First-principles data

Compound	Symmetry	Case	Functional	Remark	Result
the reaction CH2N* → HCN* + H* on Ru/Si-terminated CsCl-type RuSi(110) precovered with 14.4 Si per nm²	-	0.97 nm² cell	r2SCAN+rVV10//rev-vdW-DF2	the same calculation in rev-vdW-DF2 missed its lab check on clean surfaces' barriers	E<sub>TS</sub> − E<sub>IS</sub>, with the adsorbed reactant as initial state 2.17 eV; change in transition-state energy from the clean surface, with both energies relative to the gas 0.04 eV
amorphous phase of In-Ga-Zn-O with 4:1:1 cation stoichiometry	-	O atom (neighbours Ga at 1.79 Å (which has 4 O), In at 2.05 Å (5 O), In at 2.22 Å (6 O)), undefected host, quenched structure no. 5, broadening width 1 eV, energies corrected to reproduce the experimental peak in ZnO	r2SCAN with a full core hole	not checked against measurements; a learned potential made the glass	O K-edge absorption cross section at the 1st of 2 peaks 0.99 Mb; X-ray absorption cross-section σ at the 2nd of 2 O K-edge peaks 0.44 Mb
Ir(111) surface carrying 3.9 adsorbed oxygen atoms per nm², with no termination before adsorption	-	removal of one surface atom as Ir(g), A = 0.76 nm² per surface cell	r2SCAN+rVV10	not checked against measurements; an upper bound	ΔE<sub>removal</sub> at the most favorable site found, with any ligands drawn from the surface 8.87 eV
heavily germanium-doped AlAs (F-43m, 1.4×10²¹ dopant atoms/cm³ on 6.25% of the aluminum sites)	-	neutral dopants in a periodic supercell, undoped r2SCAN lattice parameters, without SOC	TASK on r2SCAN geometries	not checked against measurements	total magnetic moment per dopant 0.97 μB; local magnetization on Ge 0.21 μB; contribution of Ge's neighbours to the magnetic moment 0.26 μB
a-Al<sub>2</sub>O<sub>3</sub> on a-InGaZnO<sub>4</sub>	-	Zn atom (bonded to 3 O at 1.90 to 1.92 Å; 2.7 Å from the defect's centre; 1.7 Å into the amorphous InGaZnO4 from the interface) at an O vacancy with added S (charge +6; 2.3 Å into the amorphous InGaZnO4 from the interface) in a stack	r2SCAN ΔSCF on HSE06 geometries	atoms' shifts narrowly missed their lab check; one small model of the interface; includes a wider rearrangement of the stack; an unsure alignment; atoms move off their sites; the passivant doesn't stay bonded at the defect	XPS binding-energy shift of Zn 2p from the same atom's defect-free value 1.33 eV
amorphous phase of In-Ga-Zn-O with 1:4:1 cation stoichiometry	-	In atom (with a share of the trapped electrons; neighbours O at 2.21, 2.22, 2.24 and 2.29 Å; nearest metal Ga at 2.71 Å; 1.19 Å from the defect) at an O vacancy (charge 0; the missing O was bonded to 1 In and 2 Ga; nearest metals In at 1.2 Å, Ga at 1.6 Å, Ga at 3.2 Å, Ga at 3.3 Å and Ga at 3.4 Å)	LAK ΔSCF on r2SCAN geometries	not checked against measurements; a learned potential made the glass; includes a lasting rearrangement of the glass	In 3d core-level shift (CLS) from the mean In binding energy in the pristine film -0.38 eV
α-cristobalite SiO<sub>2</sub>(101) surface with 4.9 single silanol groups per nm²	-	band of the O-H stretch of OH bonded to Hf (the highest in wavenumber of 3 such; one mode per cell) at the reacting site before the step Hf-O-H* + AlMe3 → Hf-O-AlMe2* + CH4 (earlier: HfCl4 binds at O-H and loses Cl as HCl, then H2O replaces the grafted group's Cl with OH, releasing HCl (three times)), A<sub>cell</sub> = 1.6 nm²	PBEsol	not checked against measurements	out-of-plane IR intensity per cell 110 km/mol
amorphous gallium-zinc oxide (2:1 Ga:Zn)	-	Zn atom (bonded to 3 O at 1.83 to 1.90 Å), pristine structure from quench run 6	r2SCAN with semicore states	such values missed their lab check; a learned potential made the glass	nuclear quadrupole coupling constant C_Q of ⁶⁷Zn 61.8 MHz
ZnO(10-10) (wurtzite, clean surface)	-	F atom (bonded to 2 Zn of the surface) of reacted HF (split into F (on Zn) and H (on O)), adsorbate coverage of 0.75 per nm²	PBEsol ΔSCF on r2SCAN+rVV10 geometries	its lab check passed, but had no case like this; other products may be lower	BE(F 1s) relative to E<sub>vac</sub> of the surface prior to adsorption (single-line experimental calibration) 688.90 eV
interstitially incorporated Ru in amorphous TiSi<sub>2</sub>O<sub>6</sub>	-	lowest-energy site per supercell, averaged over supercells	r2SCAN+rVV10 on r2SCAN geometries	not checked against measurements; a learned potential made the glass	E(+2/+3) - E<sub>VBM</sub> 0.82 eV; E(−1/0) - E<sub>VBM</sub> 3.73 eV
otherwise clean GaAs(110)	-	reaction H* + H* → H2(g) (recombinative desorption) at two top atoms that face each other across a trough (Ga-H and As-H), 1.35 nm² cell	r2SCAN+rVV10	this method missed its lab check on barriers	activation barrier 0.66 eV; barrier for the back reaction of the adsorbed products 0.95 eV
amorphous phase of In-Ga-Zn-O with 1:2:1 cation stoichiometry	-	O atom (neighbours Ga at 1.91 Å (which has 3 O), In at 2.09 Å (6 O), In at 2.10 Å (6 O); 3.18 Å from the defect) at an O vacancy (charge 0; the missing O was bonded to 1 In and 2 Ga; nearest metals Ga at 1.5 Å, Ga at 1.8 Å, In at 2.9 Å, In at 2.9 Å and Zn at 3.2 Å), broadening = 1 eV, energy calibrated to expt. ZnO peak	LAK with a full core hole on r2SCAN geometries	not checked against measurements; a learned potential made the glass	O K-edge absorption cross section at the 1st of 2 peaks 0.83 Mb; X-ray absorption cross-section σ at the 2nd of 2 O K-edge peaks 0.75 Mb
heavily tellurium-doped BAs (F-43m, 2.3×10²¹ dopant atoms/cm³ on 6.25% of the arsenic sites)	-	neutral dopants in a periodic supercell, undoped r2SCAN lattice parameters, without SOC	TASK on r2SCAN geometries	the same calculation in HSE06 missed its lab check	Fermi level with the valence band maximum set to zero 1.951 eV; electron optical effective mass 0.389 mₑ; unscreened plasma energy ħω_p 2.84 eV
diffusion of the pair of substitutional Sn and a vacancy on Cu sites along the (112)[1-10] symmetric tilt grain boundary in θ-CuAl2	-	-	r2SCAN	not checked against measurements; the defect's lowest form includes an antisite, and might come apart; a path might leave an antisite behind; a lower path may exist	migration barrier along [1-10] 2.20 eV; migration barrier along [11-1] 2.20 eV; lowest activation energy for migration along the boundary minus that in the bulk 0.88 eV; migration barrier in the easiest direction minus the bulk's, plus the segregation energy 0.13 eV
amorphous phase of In-Ga-Zn-O with 1:3:6 cation stoichiometry	-	O atom (bonded to 2 Ga and 1 Zn; 3.46 Å from the defect) at an O vacancy holding one H (charge -1; as H on metal; the missing O was bonded to 1 Ga and 3 Zn; nearest metals Zn at 1.9 Å, Zn at 2.0 Å, Ga at 2.1 Å, Zn at 2.7 Å and Ga at 2.8 Å)	r2SCAN	such values missed their lab check; a learned potential made the glass; metals trap two of the electrons, and in HSE06 such forms are almost never as stable as charge +1	¹⁷O NMR quadrupolar coupling parameter C_Q 3.72 MHz; η<sub>Q</sub> 0.67
rhombohedral Bi<sub>2</sub>Se<sub>3</sub>	R-3m	F<sub>Se</sub> defect, 6c Wyckoff site, 3 Bi neighbors at an average of 2.85 Å, chemical potentials referenced to the elemental phases (Δμ<sub>i</sub> = 0)	rev-vdW-DF2 with HSE06 band edges	not checked against measurements	ΔH<sub>f</sub> (E<sub>F</sub> = E<sub>VBM</sub> + E<sub>g</sub>/2) -2.24 eV; stable charge state q at midgap E<sub>F</sub> 1 e
W on Hf's site near the interface of monoclinic HfO2(001) on amorphous SiO2	-	m-HfO<sub>2</sub>, 1.1 Å from interface 2, 7×O coordination	HSE06	one site in one model; this method missed its lab check	Fermi-contact term A<sub>iso</sub> for W-183, atom of highest spin density, q = -1 -148.4 MHz
gaseous Ni(SiHCl2)Cl	-	-	PBE0-D3(BJ)//ωB97X-D3(BJ)	-	singlet–triplet gap (E<sub>T</sub> − E<sub>S</sub>) 17.2 kJ mol⁻¹
amorphous GeSe	-	one He atom, at one cell's lowest site, centred 2.89 Å from the nearest atom of the undisturbed glass, closest contact He to Se 2.93 Å	rev-vdW-DF2 on r2SCAN+rVV10 geometries	not checked against measurements; a learned potential made the glass	solution energy (relative to the free gas, negative if bound) 0.09 eV
bare (010) β-Ga<sub>2</sub>O<sub>3</sub>	-	F atom (bonded to Mo, and to Ga of the surface; one of 3 alike) of intact adsorbed MoF6, adsorbate coverage of 0.73 per nm²	PBEsol ΔSCF on r2SCAN+rVV10 geometries	not checked against measurements; the surface is metastable, as it has a lower form; partly dissociated, with a bond stretched by over 18%; at best metastable, as a reacted form is lower; a bond of the surface opens	F 1s core-level shift (CLS) from the line of F bound to Mo in gas-phase MoF<sub>6</sub> -2.10 eV
ZnO (P63mc) with Hf on 6.25% of the Zn sites (2.6×10²¹ cm⁻³)	-	periodic array of neutral dopants, at the undoped r2SCAN lattice, site symmetry 3m, no spin-orbit coupling	TASK on r2SCAN geometries	the same calculation in HSE06 missed its lab check; another form is close in energy, and other methods may prefer it	theoretical band gap change of the undoped host at the same electron concentration in a jellium background -0.279 eV; blue shift of the absorption edge of the undoped host at the same electron concentration in jellium 2.518 eV; m*<sub>opt</sub> (undoped host + jellium, same electron concentration) 0.665 mₑ; unscreened free-carrier plasma energy of the undoped crystal with as many electrons and a uniform neutralising background 3.31 eV
AlH(CH<sub>3</sub>)<sub>2</sub>* → Al(CH<sub>3</sub>)<sub>2</sub>* + H* on RuAl(100), Al-terminated, 11.2 CO nm⁻² precoverage	-	lateral cell area: 1.07 nm²	optB88-vdW//rev-vdW-DF2	this method puts whole depositions too far uphill; an adsorbed state may be short-lived; the layer rearranges into a higher form than its reference, and a lower one may exist	reaction energy E<sub>rxn</sub>, non-interacting separate adsorbates 0.88 eV
adsorbate-free anatase TiO<sub>2</sub>(101)	-	reaction Ta(NMe2)5 → Ta(NMe2)4* + NMe2* (dissociative adsorption), lateral cell area of 1.16 nm²	r2SCAN+rVV10	crowded by its periodic images	zero-point vibrational contribution to the activation energy out of the adsorbed precursor state -0.03 eV; ΔZPE of the transition state relative to the separated reactants -0.07 eV
zinc-blende GaP	F-43m	Rh on Ga's site, net spin 3 μB at charge -1 and 2 μB at charge -2	DD-r2SCAN	such values missed their lab check	photon energy of vertical emission on electron capture at charge -1, if radiative 0.33 eV; Franck-Condon photoionization energy for electron release from charge -2 0.72 eV; vertical optical emission energy, defect to valence band, charge -2 before capture 1.64 eV; vertical photoionisation energy for hole release from charge state -1 2.02 eV
orthorhombic RhSi	Pnma	rhenium diffusion via vacancies, Rh sublattice, paired with V_Rh, lattice parameters b < a < c	PBEsol on r2SCAN geometries	the same calculation in r2SCAN missed its lab check	extrinsic diffusion activation energy (fixed vacancy concentration) 2.77 eV
reaction SiH3CH3* → CH3* + SiH3* on Si-terminated tetragonal WSi2(112) precovered with 4.8 CH3 per nm²	-	lateral cell area: 1.24 nm²	optB88-vdW//rev-vdW-DF2	not checked against measurements	reaction energy E<sub>rxn</sub>, non-interacting separate adsorbates 0.82 eV
gaseous Ru(Me-amd)2(SiH2Cl)Cl(CO)	-	Me-amd: N,N'-dimethylacetamidinate	ωB97X-D3(BJ)	a species has a lower, rearranged form	electric dipole moment 7.20 D
Ti3SiC2	P63/mmc	Ga on Si's site	RPBE on r2SCAN geometries	not checked against measurements	defect formation energy of dissolved Ga, chemical potentials fixed by bulk Ga and bulk Si 0.05 eV
quartz-type GeO<sub>2</sub>	-	P<sub>Ge</sub>-Hf<sub>Ge</sub>, charge +1, atom: O with 1 P at 1.52 Å and 1 Hf at 2.01 Å, 1.5 Å from the defect	r2SCAN ΔSCF	such values missed their lab check	O 1s core-level shift relative to the perfect crystal 1.53 eV; initial-state term of ΔE<sub>B</sub>(O 1s) (defective minus perfect crystal) 1.03 eV; screening contribution to the O 1s binding-energy shift with respect to the pristine crystal 0.50 eV
uncovered InP(110)	-	band of the symmetric Mo-O stretch of O bonded to In and Mo (one mode per cell) at the reacting site after the step MoO2Cl2 → MoO2Cl* + Cl*, A<sub>cell</sub> = 1.5 nm²	PBEsol	the product may have lower forms	avg. bond length (stretching bonds) 1.724 Å
scission of the Si-N bond of SiF<sub>3</sub>-NHSiH<sub>3</sub> (a Si3N4 model cluster) by HF<sub>2</sub>⁻ in aqueous solution	-	2 extra explicit H2O, [etchant] = 1 M, associative pathway	PBE0-D3(BJ)/SMD//B3LYP-D4	this method missed its lab check	G<sub>rel</sub> of the reactant complex (RC) at 25 °C, with the infinitely separated reactants set to zero 20.8 kJ mol⁻¹; Gibbs free energy of the first transition state (Si-F bond formation and H transfer) relative to the separated reactants at 25 °C 25.2 kJ mol⁻¹; ΔG(INT1, adduct) at 25 °C relative to separated reactants -17.2 kJ mol⁻¹; ΔG of the second intermediate vs. separated reactants (adduct, 25 °C) -1.0 kJ mol⁻¹; Int3 adduct free energy vs. free reactants (25 °C) -48.6 kJ mol⁻¹; free energy of the Si–N bond-breaking transition state TS4 relative to the isolated reactants at 25 °C -19.9 kJ mol⁻¹
tetragonal SrTiO<sub>3</sub>	-	Tc<sub>Ti</sub> defect, charge +1, spin 1, about C1 symmetry, nucleus: O with 1 Tc at 1.94 Å, 1 Ti at 2.02 Å and 2 Sr at 2.69 to 2.74 Å, 1.94 Å from the atom with the most spin	PBEsol on HSE06 geometries	some of the distortion may be the host's own	isotropic part of the ¹⁷O hyperfine tensor 0.54 MHz; anisotropic ¹⁷O hyperfine coupling constant b (A∥ = a + 2b) -5.06 MHz; ¹⁷O nuclear quadrupole coupling e²Qq/h -1.78 MHz; spin density integrated over the atom's Voronoi cell 0.062 electrons